First-principles data

## monoclinic CsRbK2Au2Sb2 in Pm
N12-SX results
remark: doubtful: it includes the strain energy of another functional's geometry
energy of mixing from RbKAuSb and CsKAuSb in the Ama2 structure: -0.113 meV/atom